Calculated properties

DFT (LDA) predicts that the (11-20) surface of AlGa4N3P2 in R3m (3.4 Å thick film) has a conduction band minimum below the vacuum level of 3.63 eV.
DFT (r2SCAN) gives the (010) surface of BaF4Zn in Cmc21 (14.6 Å thick film) a conduction band minimum below the vacuum level of 2.13 eV.
r²SCAN+D3(BJ) predicts that a 2D sheet of ordered InSe0.5S0.5 in P63mc (3 ML) (remark: doubtful) has a conduction band minimum below the vacuum level of 4.81 eV.
rev-vdW-DF2 gives the (11-20) surface of Al5PAs4 in R3m (4.0 Å film) a conduction band minimum below the vacuum level of 3.86 eV.
DFT (r2SCAN) predicts that a 2D sheet of 1T-PtSe2 in P-3m1 (2 ML) has a conduction band minimum below the vacuum level of 4.66 eV.
DFT-PBE gives the (110) surface of AsGa3P2 in Cmc21 (11.4 Å thick film) a conduction band minimum below the vacuum level of 3.88 eV.
Experiment gives O2Zr (phase not stated) an electron affinity of 2.07 eV. LAK predicts that the (100) surface of O2Zr in P42/nmc (10.8 Å thick film) has a conduction band minimum below the vacuum level of 2.08 eV.
RPBE gives the (11-20) surface of CuPt-ordered In2AsSb in R3m (6.7 Å film) a conduction band minimum below the vacuum level of 3.98 eV.